With PBEsol, we obtain for the band of the bend of OH bonded to Si (the lower in wavenumber of 2 such; one mode per cell) at the reacting site after the step O-SiMe3* + SiH(NMe2)3 → O-SiH(NMe2)2* + SiMe3(NMe2) (earlier: SiMe3(NMe2) binds at O-H and loses NMe2 as HNMe2) on α-cristobalite SiO2(101) with a single-silanol density of 4.9 nm⁻² (supercell cross-section 1.6 nm²) (remark: such values missed their lab check in r2SCAN+rVV10; the product may have lower forms) a harmonic frequency of 1063 cm^-1.